Formula, System, Theory, Remark, Result
amorphous Ga-Zn oxide (Ga:Zn = 1:1), "Zn atom (bonded to 4 O; 2.98 Å from the defect) at interstitial H (charge -1; as a hydroxyl; nearest metals Zn at 2.4 Å, Zn at 2.5 Å, Ga at 2.6 Å, Zn at 2.7 Å and Ga at 2.9 Å)", LAK on r2SCAN geometries, such values missed their lab check; a learned potential made the glass; metals trap two of the electrons, quadrupole coupling C_Q of ⁶⁷Zn 29.4 MHz
amorphous Ga-Zn-O with Ga:Zn = 1:5, "Zn atom (bonded to 4 O at 1.95 to 2.09 Å) (the lower in coupling of 2 such), quenched structure 6, no defects", r²SCAN, such values missed their lab check; a learned potential made the glass, quadrupole coupling C_Q of ⁶⁷Zn 34.7 MHz; field-gradient asymmetry η 0.26
"amorphous mixed oxide of indium, gallium and zinc in the atomic proportions 2:3:1", "Zn atom (bonded to 4 O at 1.89 to 2.02 Å) (the lower in coupling of 2 such), quenched structure 6, no defects", HSE06 on r2SCAN geometries, "such values missed their lab check; a learned potential made the glass; the sign means little, as η is near 1", quadrupole coupling C_Q of ⁶⁷Zn 14.9 MHz
amorphous In-Zn oxide (In:Zn = 1:5), "Zn atom (bonded to 4 O; 3.41 Å from the defect) at an O vacancy (charge +2; the missing O was bonded to 1 In and 3 Zn; nearest metals Zn at 2.4 Å, Zn at 2.5 Å, Zn at 2.7 Å, Zn at 3.1 Å and In at 3.1 Å)", HSE06 on r2SCAN geometries, such values missed their lab check; a learned potential made the glass; includes a lasting rearrangement of the glass, quadrupole coupling C_Q of ⁶⁷Zn 16.2 MHz
"amorphous mixed oxide of indium, gallium and zinc in the atomic proportions 1:2:1", "Zn atom (bonded to 3 O; to 4 O without the defect; 1.83 Å from the defect) at an O vacancy (charge 0; the missing O was bonded to 1 In, 1 Ga and 1 Zn; nearest metals Ga at 1.6 Å, Zn at 1.8 Å, In at 2.5 Å, Zn at 3.2 Å and Ga at 3.3 Å)", LAK on r2SCAN geometries, "such values missed their lab check; a learned potential made the glass; the sign means little, as η is near 1", quadrupole coupling C_Q of ⁶⁷Zn -16.1 MHz
"amorphous mixed oxide of indium, gallium and zinc in the atomic proportions 2:1:3", "Zn atom (bonded to 4 O at 1.95 to 2.13 Å), quenched structure 5, no defects", r²SCAN, such values missed their lab check; a learned potential made the glass, quadrupole coupling C_Q of ⁶⁷Zn 21.8 MHz; field-gradient asymmetry η 0.82
amorphous Ga-Zn-O with Ga:Zn = 1:2, "Zn atom (bonded to 4 O at 1.90 to 2.07 Å), quenched structure 5, no defects", HSE06 on r2SCAN geometries, such values missed their lab check; a learned potential made the glass, quadrupole coupling C_Q of ⁶⁷Zn 24.8 MHz
amorphous In-Ga-Zn oxide (In:Ga:Zn = 1:3:6), "Zn atom (neighbours O at 1.89, 1.95 and 2.02 Å; H at 1.71 Å; nearest metal Zn at 2.86 Å; 1.71 Å from the defect) at interstitial H (charge -1; as H on metal; nearest metals Zn at 1.7 Å, Zn at 1.8 Å, Zn at 1.9 Å, Zn at 2.4 Å and Ga at 3.1 Å)", LAK on r2SCAN geometries, "such values missed their lab check; a learned potential made the glass; usually not the lowest form at this charge; includes a lasting rearrangement of the glass; the sign means little, as η is near 1", quadrupole coupling C_Q of ⁶⁷Zn 27.1 MHz; field-gradient asymmetry η 0.98
amorphous In-Zn-O with In:Zn = 5:1, "Zn atom (bonded to 4 O; 3.24 Å from the defect) at interstitial H (charge +1; as a hydroxyl; nearest metals In at 2.5 Å, In at 2.6 Å, In at 2.7 Å, In at 2.8 Å and In at 3.2 Å)", r²SCAN, such values missed their lab check; a learned potential made the glass, quadrupole coupling C_Q of ⁶⁷Zn -13.5 MHz; field-gradient asymmetry η 0.76
non-crystalline InGaZnO4, "Zn atom (with a share of the trapped electrons; neighbours O at 2.03, 2.04 and 2.07 Å; nearest metal In at 2.64 Å; 5.49 Å from the defect) at interstitial H (charge -1; as a hydroxyl; nearest metals Ga at 2.6 Å, Ga at 2.7 Å, In at 2.9 Å, Ga at 3.0 Å and Ga at 3.4 Å)", r²SCAN, "such values missed their lab check; a learned potential made the glass; metals trap two of the electrons, and in HSE06 such forms are almost never as stable as charge +1; includes a lasting rearrangement of the glass", quadrupole coupling C_Q of ⁶⁷Zn 19.9 MHz; field-gradient asymmetry η 0.43
amorphous Ga-Zn-O with Ga:Zn = 5:1, "Zn atom (bonded to 4 O; 3.97 Å from the defect) at interstitial H (charge +1; as a hydroxyl; nearest metals Ga at 2.4 Å, Ga at 2.4 Å, Ga at 2.6 Å, Zn at 2.7 Å and Zn at 3.1 Å)", LAK on r2SCAN geometries, such values missed their lab check; a learned potential made the glass, quadrupole coupling C_Q of ⁶⁷Zn -16.8 MHz
"amorphous mixed oxide of indium, gallium and zinc in the atomic proportions 1:3:2", "Zn atom (bonded to 4 O; 2.92 Å from the defect) at an O vacancy (charge +2; the missing O was bonded to 1 In and 2 Ga; nearest metals Ga at 2.4 Å, In at 2.5 Å, Ga at 2.5 Å, Zn at 2.9 Å and Zn at 3.3 Å)", LAK on r2SCAN geometries, such values missed their lab check; a learned potential made the glass, quadrupole coupling C_Q of ⁶⁷Zn 10.4 MHz
amorphous In-Zn oxide (In:Zn = 1:2), "Zn atom (bonded to 4 O; 3.02 Å from the defect) at interstitial H (charge -1; as H on metal; nearest metals Zn at 1.7 Å, Zn at 1.8 Å, In at 2.9 Å, Zn at 3.0 Å and Zn at 3.2 Å)", LAK on r2SCAN geometries, "such values missed their lab check; a learned potential made the glass; usually not the lowest form at this charge; the sign means little, as η is near 1", quadrupole coupling C_Q of ⁶⁷Zn 20.1 MHz
amorphous Ga-Zn oxide (Ga:Zn = 2:1), "Zn atom (bonded to 5 O; to 4 O without the defect; 2.81 Å from the defect) at interstitial H (charge -1; as H on metal; nearest metals Ga at 1.6 Å, Ga at 2.7 Å, Zn at 2.8 Å, Zn at 3.0 Å and Ga at 3.0 Å)", LAK on r2SCAN geometries, such values missed their lab check; a learned potential made the glass; usually not the lowest form at this charge; includes a lasting rearrangement of the glass, quadrupole coupling C_Q of ⁶⁷Zn 27.7 MHz
"amorphous mixed oxide of indium, gallium and zinc in the atomic proportions 1:1:2", "Zn atom (bonded to 4 O; 3.91 Å from the defect) at an O vacancy (charge 0; the missing O was bonded to 1 In and 2 Zn; nearest metals Zn at 1.9 Å, Zn at 2.0 Å, Ga at 2.7 Å, In at 2.7 Å and Zn at 3.5 Å)", HSE06 on r2SCAN geometries, such values missed their lab check; a learned potential made the glass, quadrupole coupling C_Q of ⁶⁷Zn 32.8 MHz
amorphous In-Zn-O with In:Zn = 1:3, "Zn atom (bonded to 4 O at 1.95 to 2.09 Å), quenched structure 6, no defects", r²SCAN, such values missed their lab check; a learned potential made the glass, quadrupole coupling C_Q of ⁶⁷Zn 48.3 MHz; field-gradient asymmetry η 0.24